Simulation summary

Within r²SCAN+rVV10, polar orthorhombic HfO₂ with Ce substituting for 6.25% of the cations ((111)-oriented film, ε = -2% (biaxial), one Hf₃₀Ce₂O₆₄ special quasirandom structure, monodomain, x1 along the long cell axis, x3 along P referenced to fluorite) (remark: not checked against measurements) is found to have a d33,f (clamped film, out-of-plane) of -3.16 pm/V.

Within r²SCAN+rVV10, Ga-doped wurtzite Al₀.₆₇Sc₀.₃₃N with Ga on 16.7% of cation sites ((0001) layer biaxially strained by -2%, one quasi-random Al₂₄Sc₁₆Ga₈N₄₈ structure, one polar domain) (remark: this method missed its lab check) is found to have a d33,f (clamped film, out-of-plane) of 6.02 pm/V.

Pca2₁ HfO₂ with 6.25% La on cation sites, compensated by vacancies on 1.56% of O sites ((001)-oriented film, ε = +3% (biaxial), one Hf₃₀La₂O₆₃ special quasirandom structure, monodomain, x1 along the long cell axis, x3 along P referenced to fluorite) was studied in DFT (LDA) (remark: not checked against measurements), where its d33,f (clamped film, out-of-plane) equals -7.74 pm/V.

Within r²SCAN+rVV10, Y-doped wurtzite Al₀.₆₇Sc₀.₃₃N with Y on 16.7% of cation sites ((0001) layer biaxially strained by 0%, one quasi-random Al₂₄Sc₁₆Y₈N₄₈ structure, one polar domain) (remark: this method missed its lab check) is found to have a d33,f (clamped film, out-of-plane) of 17.49 pm/V.

Within r²SCAN+rVV10, Pca2₁ Hf₀.₅Zr₀.₅O₂ with 3.12% Ca on cation sites, compensated by vacancies on 1.56% of O sites ((001)-oriented film, ε = 0% (biaxial), one Zr₁₆Hf₁₅CaO₆₃ special quasirandom structure, monodomain, x1 along the long cell axis, x3 along P referenced to fluorite) (remark: not checked against measurements) is found to have a d33,f (clamped film, out-of-plane) of -3.59 pm/V.

La-doped wurtzite GaN with La on 33.3% of cation sites ((0001) layer biaxially strained by 0%, one quasi-random Ga₃₂La₁₆N₄₈ structure, one polar domain) was studied in DFT-r2SCAN (remark: the same calculation in r2SCAN+rVV10 missed its lab check), where its d33,f (clamped film, out-of-plane) equals 4.57 pm/V.

Within r²SCAN+rVV10, Pca2₁ Hf₀.₅Zr₀.₅O₂ with 3.12% Sr on cation sites, compensated by vacancies on 1.56% of O sites ((111)-oriented film, ε = +1% (biaxial), one Zr₁₆Hf₁₅SrO₆₃ special quasirandom structure, monodomain, x1 along the long cell axis, x3 along P referenced to fluorite) (remark: not checked against measurements) is found to have a d33,f (clamped film, out-of-plane) of -1.99 pm/V.

Within DFT-r2SCAN, wurtzite AlN with Mg on 33.3% of the cation sites and Ta on 16.7% of the cation sites (stress-free, one quasi-random Al24Mg16Ta8N48 cell, single domain) (remark: the same calculation in r2SCAN+rVV10 missed its lab check; functionals disagree widely) is found to have a clamped-film piezoelectric coefficient d33,f along c of 18.30 pm/V.

Within DFT (LDA), B-doped wurtzite AlN with B on 8.33% of cation sites ((0001) layer biaxially strained by -1%, one quasi-random Al₄₄B₄N₄₈ structure, one polar domain) (remark: the same calculation in r2SCAN+rVV10 missed its lab check) is found to have a d33,f (clamped film, out-of-plane) of 3.29 pm/V.

Within DFT-r2SCAN, polar orthorhombic (Pca21) HfO2 with uncompensated vacancies on 3.12% of the O sites ((111) film at 0% biaxial strain, Hf32O62 cell, single domain, axis 1 the long one and 3 along the polarization as counted from fluorite) (remark: not checked against measurements) is found to have a d33,f (clamped film, out-of-plane) of -1.77 pm/V.

B-doped wurtzite GaN with B on 4.17% of cation sites ((0001) layer biaxially strained by +2%, one quasi-random Ga₄₆B₂N₄₈ structure, one polar domain) was studied in r²SCAN+rVV10 (remark: this method missed its lab check), where its d33,f (clamped film, out-of-plane) equals 2.65 pm/V.

In-doped wurtzite AlN with In on 33.3% of cation sites ((0001) layer biaxially strained by -1%, one quasi-random Al₃₂In₁₆N₄₈ structure, one polar domain) was studied in DFT (LDA) (remark: the same calculation in r2SCAN+rVV10 missed its lab check), where its d33,f (clamped film, out-of-plane) equals 3.36 pm/V.

Within DFT-r2SCAN, Sc-doped wurtzite AlN with Sc on 25% of cation sites ((0001) layer biaxially strained by 0%, one quasi-random Al₃₆Sc₁₂N₄₈ structure, one polar domain) (remark: not checked against measurements) is found to have a d33,f (clamped film, out-of-plane) of 8.67 pm/V.

Within DFT (LDA), Sc-doped wurtzite GaN with Sc on 16.7% of cation sites ((0001) layer biaxially strained by +1%, one quasi-random Ga₄₀Sc₈N₄₈ structure, one polar domain) (remark: the same calculation in r2SCAN+rVV10 missed its lab check) is found to have a d33,f (clamped film, out-of-plane) of 5.14 pm/V.

Within DFT-PBEsol, Pca2₁ Hf₀.₅Zr₀.₅O₂ with 12.5% Gd on cation sites, compensated by vacancies on 3.12% of O sites ((111)-oriented film, ε = -2% (biaxial), one Hf₁₄Zr₁₄Gd₄O₆₂ special quasirandom structure, monodomain, x1 along the long cell axis, x3 along P referenced to fluorite) (remark: not checked against measurements) is found to have a d33,f (clamped film, out-of-plane) of -2.67 pm/V.

polar orthorhombic Hf₀.₅Zr₀.₅O₂ with Ce substituting for 6.25% of the cations ((001)-oriented film, ε = +3% (biaxial), one Hf₁₅Zr₁₅Ce₂O₆₄ special quasirandom structure, monodomain, x1 along the long cell axis, x3 along P referenced to fluorite) was studied in DFT-r2SCAN (remark: not checked against measurements), where its d33,f (clamped film, out-of-plane) equals -9.48 pm/V.